First-principles data

[GGA-PBEsol] In3AsSb2 (space group Imm2, #44), P = 4 GPa: lattice parameter a = 4.408 Å, unit-cell edge length b = 13.22 Å, lattice parameter c = 6.209 Å, ρ_calc = 6.085 g cm⁻³, average nearest-neighbor distance = 2.639 Å, d_min(As–first shell) = 2.579 Å
[rev-vdW-DF2] ScGe2SbTe5 (space group P3m1, #156), P = 1 GPa: lattice parameter a = 4.186 Å, lattice parameter c = 16.91 Å, ρ_calc = 6.146 g cm⁻³, average nearest-neighbor distance = 2.914 Å, d_min(Sb–first shell) = 2.960 Å, maximum distance from Sb to its first-shell neighbors = 3.251 Å
[rev-vdW-DF2] BN (space group P-6m2, #187), uniaxial strain ε = -3% along [11-20]: lattice parameter a = 2.505 Å, lattice parameter c = 6.469 Å, ρ_calc = 2.390 g cm⁻³, average nearest-neighbor distance = 1.426 Å, d_min(B–first shell) = 1.426 Å, maximum distance from B to its first-shell neighbors = 1.448 Å; vs experiment: unstrained BN (cubic, F-43m): density = 3.47 g/cm³ (298 K); unstrained BN (α-BN, graphite type, P-6m2): a = 2.504, c = 6.674 Å
[rev-vdW-DF2] WMo3O12 (space group Pm): lattice parameter a = 3.869 Å, unit-cell edge length b = 3.722 Å, lattice parameter c = 14.17 Å, ρ_calc = 5.403 g cm⁻³, average nearest-neighbor distance = 1.778 Å, β (conventional cell) = 90.11 deg